Computed values

According to r2SCAN+rVV10, tetragonal HfO₂ (P42/nmc) whose cation sites are 6.25% La and 6.25% Sc and whose O sites are 3.12% vacant for charge compensation (fully relaxed Hf₂₈La₂Sc₂O₆₂ supercell, one special quasi-random structure) (remark: the tetragonal cell is distorted, and is tetragonal only on average) has an average QTAIM atomic charge of La of 2.15 e, an average QTAIM atomic charge of Hf of 2.73 e, an average QTAIM atomic charge of Sc of 2.12 e and an average QTAIM atomic charge of O of -1.37 e.